Computed values

vdW-DF3-opt2 predicts that Ti2VW3 (P4/mmm, No. 123) has a density of electronic states g(E) within roughly 0.2 eV on either side of the Fermi level of 1.420 states/eV per atom. HSE03 gives V2Co (I4/mcm) (on the lattice of Ta2Co) a density of electronic states g(E) within roughly 0.2 eV on either side of the Fermi level of 1.058 states/eV per atom. WC gives TaMo5 (P4/mmm) a density of electronic states g(E) within roughly 0.2 eV on either side of the Fermi level of 0.549 states/eV per atom. DFT (PBEsol) predicts that Cl6CuNa2Sn (R3, No. 146) has a density of electronic states g(E) within roughly 0.2 eV on either side of the Fermi level of 0.187 states/eV per atom, a Hill-averaged shear modulus GH of 11.34 GPa, a Young's modulus (Voigt–Reuss–Hill average) of 30.65 GPa, an elastic stiffness coefficient c11 of 49.63 GPa, an elastic stiffness coefficient c12 of 26.64 GPa and an elastic stiffness coefficient c13 of 26.61 GPa. DFT (r2SCAN) gives Au2InSb2Sn (P-4m2, No. 115) (remark: doubtful) a density of electronic states g(E) within roughly 0.2 eV on either side of the Fermi level of 0.485 states/eV per atom. DFT (r2SCAN) gives Hf2N (Pnnm) a density of electronic states g(E) within roughly 0.2 eV on either side of the Fermi level of 0.389 states/eV per atom. r²SCAN+rVV10 predicts that BLaNRu (P4/nmm, No. 129) has a density of electronic states g(E) within roughly 0.2 eV on either side of the Fermi level of 0.415 states/eV per atom. DFT (LDA) gives ordered NiIn0.25Al0.75 (P4/mmm, No. 123) a density of electronic states g(E) within roughly 0.2 eV on either side of the Fermi level of 0.404 states/eV per atom. HSE03 predicts that ScC2 (P6/mmm) (on the lattice of ScB2) has a density of electronic states g(E) within roughly 0.2 eV on either side of the Fermi level of 0.414 states/eV per atom and an average electron speed at the Fermi level of 6.961 10⁵ m/s. v2-sregTM predicts that AsIn2N (P-4m2, No. 115) (under biaxial strain of -0.8% in the (001) plane) has a density of electronic states g(E) within roughly 0.2 eV on either side of the Fermi level of 0.195 states/eV per atom and an average electron speed at the Fermi level of 2.891 10⁵ m/s. optB88-vdW gives Ge2W (I4/mmm, No. 139) (ε = +1.5% along [100], all other strain components zero) a density of electronic states g(E) within roughly 0.2 eV on either side of the Fermi level of 0.317 states/eV per atom, an average electron speed at the Fermi level of 4.364 10⁵ m/s, a total energy per atom referenced to zero strain of 3.215 meV/atom and a uniaxial stress σ (positive in tension) of 4.370 GPa. DFT (PBEsol) gives As2Ir2Sr (I4/mmm, No. 139) a density of electronic states g(E) within roughly 0.2 eV on either side of the Fermi level of 0.416 states/eV per atom, a Hill-averaged shear modulus GH of 25.96 GPa, a Young's modulus (Voigt–Reuss–Hill average) of 71.74 GPa, an elastic stiffness coefficient c11 of 206.3 GPa, an elastic stiffness coefficient c12 of 97.32 GPa and an elastic stiffness coefficient c13 of 63.61 GPa. PBEsol+SOC gives AuGaPPd4 (P4/mmm, No. 123) (remark: doubtful) a density of electronic states g(E) within roughly 0.2 eV on either side of the Fermi level of 0.366 states/eV per atom. DFT (LDA) predicts that B2Ru (Pmmn, No. 59) ([001]–[100] shear strain: +2.25%) has a density of electronic states g(E) within roughly 0.2 eV on either side of the Fermi level of 0.213 states/eV per atom, a total energy per atom referenced to zero strain of 1.334 meV/atom and a shear stress of 2.117 GPa. DFT (LDA) gives BY2 (R-3m, No. 166) a density of electronic states g(E) within roughly 0.2 eV on either side of the Fermi level of 1.709 states/eV per atom and an average electron speed at the Fermi level of 1.867 10⁵ m/s. MS1 predicts that LaRuGe (P63/mmc) has a density of electronic states g(E) within roughly 0.2 eV on either side of the Fermi level of 0.706 states/eV per atom.